DFT results

Ca$_{2}$PtAu (Fm$\bar{3}$m) was studied in r2SCAN meta-GGA, where its density of states at the Fermi level with spin-orbit coupling equals 0.55 per eV per atom.
Within r2SCAN meta-GGA, Hf$_{6}$MnAs$_{2}$ (P$\bar{6}$2m) is found to have a density of states at the Fermi level with spin-orbit coupling of 0.47 per eV per atom.